First-principles data

crystal & space group & system & method & calculated minimum direct band gap [eV] \\
\hline
MgB$_2$C$_2$ & Pnnm & at 5 gigapascals & DSH & 2.778 \\